Computed values

According to r2SCAN meta-GGA, triclinic Zr4Ta4N11 in P-1 has a magnetic moment per atom of 0.0 Bohr magnetons per atom. At the r2SCAN meta-GGA level, Nb2Ni7 in C2/m shows a magnetic moment per atom of 0.0 Bohr magnetons per atom.